First-principles data

Compound, System, Method, Remark, Result
baddeleyite-type HfO2, defect pair of a Si-for-Hf substitution and a Ti-for-Hf substitution, PBE0, -, binding energy (positive if they attract) (Si_Hf(+1) + Ti_Hf(0) → Si_Hf–Ti_Hf(+1)) 0.41 eV; binding energy (positive if they attract) (Si_Hf(0) + Ti_Hf(0) → Si_Hf–Ti_Hf(0)) 0.30 eV; binding energy (positive if they attract) (Si_Hf(0) + Ti_Hf(-1) → Si_Hf–Ti_Hf(-1)) 0.35 eV; binding energy (positive if they attract) (Si_Hf(-1) + Ti_Hf(-1) → Si_Hf–Ti_Hf(-2)) 0.18 eV
m-ZrO2, defect pair of a Ge-for-Zr substitution and a Mg-for-Zr substitution, DFT-r2SCAN, the host may rearrange around Ge_Zr–Mg_Zr(0), binding energy (positive if they attract) (Ge_Zr(0) + Mg_Zr(0) → Ge_Zr–Mg_Zr(0)) 0.68 eV